Simulation summary

When Cu-site Fe (site 3 of 6) in Cu2Ag in Cm (1 out of 24) is calculated with PBEsol, the D(E) averaged from about 0.4 eV below to about 0.4 eV above EF is 0.368 states/eV per atom, the degree of spin polarisation around EF is -19.25 %, the net magnetic moment of the simulation cell (spin only) is 2.798 Bohr magnetons and the largest local magnetic moment (spin contribution) is 2.801 Bohr magnetons.
We ran PBEsol on Co3Fe3Mn in Fmm2 and found that its D(E) averaged from about 0.4 eV below to about 0.4 eV above EF is 1.185 states/eV per atom, its degree of spin polarisation around EF is -20.36 % and its largest local magnetic moment (spin contribution) is 2.560 Bohr magnetons.
We ran SCAN+rVV10 on Ba-site Ca (site 1 of 2) in InHf2Ba3O9 in P-3m1 (1 out of 6) and found that its D(E) averaged from about 0.4 eV below to about 0.4 eV above EF is 0.755 states/eV per atom.
When Cu4PtMg in F-43m is calculated with r2SCAN, the D(E) averaged from about 0.4 eV below to about 0.4 eV above EF is 0.341 states/eV per atom.
When a neutral Co vacancy (6-fold site) in FeCo2 in R3m (24-atom cell) is calculated with r2SCAN, the D(E) averaged from about 0.4 eV below to about 0.4 eV above EF is 0.738 states/eV per atom, the degree of spin polarisation around EF is -65.97 %, the net magnetic moment of the simulation cell (spin only) is 49.45 Bohr magnetons and the largest local magnetic moment (spin contribution) is 3.064 Bohr magnetons.
We ran HSE06 on NiSbAs in Pmn2_1 and found that its D(E) averaged from about 0.4 eV below to about 0.4 eV above EF is 0.315 states/eV per atom.
We ran PBEsol on Ag4PdSr in F-43m (remark: doubtful: the average over energy may be far from the value at the Fermi level itself, and can even change the other way) and found that its D(E) averaged from about 0.4 eV below to about 0.4 eV above EF is 0.292 states/eV per atom.
When Al39MgMo8 in C2 is calculated with vdW-DF3-opt2, the D(E) averaged from about 0.4 eV below to about 0.4 eV above EF is 0.207 states/eV per atom.
We ran r2SCAN on a neutral Nb antisite on the Al site in Al2Nb2Ti3C3 in R-3m (periodic cell with 40 atoms) and found that its D(E) averaged from about 0.4 eV below to about 0.4 eV above EF is 0.414 states/eV per atom.
We ran HSE12s on Te-site I in CrSc6Te2 in P-62m (1 out of 6) and found that its D(E) averaged from about 0.4 eV below to about 0.4 eV above EF is 0.663 states/eV per atom.
When AlIrO4 in Cmmm is calculated with PBEsol, the D(E) averaged from about 0.4 eV below to about 0.4 eV above EF is 0.449 states/eV per atom, the G_VRH is 119.3 GPa, the E_VRH is 307.2 GPa, the polycrystalline Poisson's ratio ν (Hill average) is 0.287, the polycrystalline longitudinal sound velocity is 7.079 km/s and the transverse sound velocity vt of the polycrystalline aggregate is 3.867 km/s.
When Cu-site As in Al3Cu2 in P-3m1 (1 out of 12) is calculated with optB88-vdW, the D(E) averaged from about 0.4 eV below to about 0.4 eV above EF is 0.288 states/eV per atom.
When P substituting for C in LaPt2B2C in I4/mmm (1 in 5) is calculated with r²SCAN+SOC, the D(E) averaged from about 0.4 eV below to about 0.4 eV above EF is 0.354 states/eV per atom.
When Zn-site Ag (9-fold site) in Zn5Rh2La in Immm (1 out of 20) is calculated with HSE06, the D(E) averaged from about 0.4 eV below to about 0.4 eV above EF is 0.365 states/eV per atom.
We ran r²SCAN+SOC on Zr-site Sc in Ga4V2Zr in I4/mmm (1 out of 4) and found that its D(E) averaged from about 0.4 eV below to about 0.4 eV above EF is 0.449 states/eV per atom.
When FeTiP in P-62m is calculated with r2SCAN, the D(E) averaged from about 0.4 eV below to about 0.4 eV above EF is 0.651 states/eV per atom.
We ran PBEsol on Ga2Zn2SrBa2 in R-3m and found that its D(E) averaged from about 0.4 eV below to about 0.4 eV above EF is 0.858 states/eV per atom.
When Ta-site Nb (11-fold site) in Cu4Ta5Ge4 in P-1 (1 out of 10) is calculated with r²SCAN-L, the D(E) averaged from about 0.4 eV below to about 0.4 eV above EF is 0.300 states/eV per atom.
We ran MS1 on Hf-site Ti (3-fold site) in ordered Hf2Se0.5S0.5 in P-6m2 (1 out of 16) and found that its D(E) averaged from about 0.4 eV below to about 0.4 eV above EF is 0.461 states/eV per atom.
When ordered YZn4In0.5Ga0.5 in Immm is calculated with rMS-RPBEl, the D(E) averaged from about 0.4 eV below to about 0.4 eV above EF is 0.337 states/eV per atom.
When ordered PtS0.2Se0.8Te in P3m1 is calculated with optB88-vdW, the D(E) averaged from about 0.4 eV below to about 0.4 eV above EF is 0.372 states/eV per atom.
When a neutral vacancy on the Mo sublattice (next to 8 Mo) in Mo3Nb2Ti in Cmm2 (periodic cell with 24 atoms) is calculated with OFR2, the D(E) averaged from about 0.4 eV below to about 0.4 eV above EF is 1.090 states/eV per atom.
When GaZn7Ca2 in P-4m2 is calculated with MGGAC, the D(E) averaged from about 0.4 eV below to about 0.4 eV above EF is 0.407 states/eV per atom.
We ran BLYP on PtLaGe2 in Cmcm and found that its D(E) averaged from about 0.4 eV below to about 0.4 eV above EF is 0.393 states/eV per atom.